Calculated properties

Compound, Space group, Case, Method, Thermopower S with 1e+18 carriers/cm³ at 600 K [uV/K], Thermopower S with 1e+19 carriers/cm³ at 600 K [uV/K], Thermopower S with 1e+20 carriers/cm³ at 600 K [uV/K]
AuInO2, R-3m, mobile electrons, HSE06 + SOC, -477, -282, -112
dibismuth tritelluride, R3m, mobile electrons, HSE06 + SOC, -120, -210, -103